{"compound": "α-cristobalite SiO2(101) terminated by 4.9 non-geminal single silanol groups per nm²", "system": "reaction O-H* + SiMe2(NMe2)2 → O-SiMe2(NMe2)* + HNMe2 (first ligand exchange), 1.63 nm² cell", "method": "ωB97M-V//r2SCAN+rVV10", "remark": "not checked against measurements; includes a rearrangement after desorption; the by-product is still bonded", "energy required to desorb the gaseous product [eV]": -0.47}